Simulation summary

Hf2Ti2C3 (R-3m) by r2SCAN (remark: the magnetic order is undecided) → magnetization M 0.04 μ_B/atom
MgLaCa (No. 129) by r2SCAN+rVV10 → volume 33.9 Å3/atom
Cd3Ag13 (No. 38) by r2SCAN+D4 → width of the photon-energy interval showing hyperbolic behaviour 0.00 eV, C*ab 21, lightness in CIE L*a*b* colour space 98, colour coordinate a* -8, color coordinate b* 20, minimum principal-axis plasma energy ħω_p,min 8.26 eV
La2Rh2Zn (C2/c) by r2SCAN with the coupling to phonons → electronic heat capacity coefficient calculated with r2SCAN, after any correction for spin-orbit interaction 9.68 mJ/(mol K²)
ZrSc5N4 (No. 12) by anisotropic Eliashberg theory in r2SCAN → r2SCAN superconducting critical temperature from the anisotropic Eliashberg equations with any spin–orbit coupling (SOC) correction applied 0.0 K
CdCu2GeTe2S2 (No. 5), temperature: 300, mass of: S, mass: 127.6 by Boltzmann equation in r2SCAN, with S's mass set to 127.6 → wave-like tunneling fraction of the lattice thermal conductivity at 300 K from the Boltzmann transport equation in r2SCAN with the mass of one element altered 2.33 %, four-phonon contribution to the total scattering rate of heat-carrying phonons at 300 K with one element's mass modified (BTE, r2SCAN) 13.7 %, κ-weighted median phonon MFP at 300 K with mass substitution on one element (Boltzmann transport, r2SCAN meta-GGA) 85.5 nm, a-axis lattice thermal conductivity κ_lat at 300 K with mass substitution on one element (r2SCAN, phonon BTE) 3.73 W/mK, phonon thermal conductivity along the b axis at T = 300 K from r²SCAN Boltzmann transport calculations with the mass of one atomic species modified 3.74 W/mK, phonon thermal conductivity in the c direction at 300 K from the BTE with r2SCAN force constants and one element assigned a different mass 4.06 W/mK
Al7BN8 (No. 8) by HSE06 → calculated density 3.31 g cm⁻³, energy above the lowest-energy combination of other phases 136 meV/atom
double perovskite TaAlSr2O6, start: r²SCAN by G₀W₀@r2SCAN → minimum direct band gap Eg (G0W0 on r2SCAN) 5.97 eV, Eg,dir − Eg (G0W0 on r2SCAN) 0.00 eV